alpha-quartz GeO₂, complex of the oxygen vacancy and the oxygen vacancy (V_O–V_O), charge +1, spin 1/2, about C1 symmetry, nucleus: Ge with 3 O at 1.76 to 1.77 Å and 1 Ge at 2.56 Å, 2.56 Å from the atom with the most spin by r2SCAN on HSE06 geometries (remark: this charge is never the stable one) → quadrupole coupling eQVzz/h of ⁷³Ge 24.0 MHz, net spin on the atom (in its Voronoi cell) 0.181 electrons